DFT results

Al2CMo3 (P4_132, No. 213), Zn atom occupying an Al lattice site, 1 of 16 replaced / HISS (remark: doubtful: the cells may differ in a second way, such as a distortion that only some of them made, so their differences needn't come from the stated change) / N(E) within ~0.4 eV of E_F: 0.405 states/eV per atom
CsF6LaPb (P3, No. 143), neutral vacant F site (4-fold site), 27-atom supercell / DFT-PBEsol / net μ_spin per cell: 1 μB / maximum local spin moment: 0.110 μB
H6KRhSr (F-43m, No. 216), Ru atom occupying a Rh lattice site, 1 of 8 replaced / DFT-r2SCAN / net μ_spin per cell: 1 μB
BaCuSn3 (I4mm, No. 107) / MACE-MPA-0 (machine-learned potential) / bulk modulus B: 47 GPa
NbZn (P4/nmm, No. 129) / DFT-HSE06 / N(E) within ~0.4 eV of E_F: 0.666 states/eV per atom
Co11Pb4Si (Pm-3m) / DFT-PBEsol / ν (Hill average): 0.424 / longitudinal wave speed c_L in a polycrystal: 4.119 km s⁻¹ / aggregate shear-wave velocity V_S: 1.500 km s⁻¹ / Debye temperature (elastic): 213.9 K
PSc3 (010) (Pnma, No. 62), d_slab = 12.4 Å / SCAN+rVV10 / calculated energy band gap: 0.00 eV
AlMnPt2 (P4/mmm, No. 123) / PET-OMat-S (machine-learned potential) (remark: not the ground state) / bulk modulus B: 171 GPa